Ru substituting for Sc at the coincidence interface of Al3Sc(111) with N-terminated wurtzite AlN(000-1) (most stable site, one solute atom per 1.16 nm², matched at 4:13 surface cells, rotated by 13.9°, AlN strained by 3.2% and 3.2%) was studied in DFT-r2SCAN (remark: an idealized interface, with no sites tried inside the AlN), where its minimum Ru-N distance from the solute equals 2.45 Å, its minimum Ru-Al distance from the solute equals 2.46 Å, its minimum Ru-Sc distance from the solute equals 3.37 Å, its QTAIM charge of the Ru solute equals -3.51 e, its magnetic moment of the Ru solute (Hirshfeld) equals 0.00 μ_B and its Voronoi volume V_V of solute Ru equals 15.7 Å^3.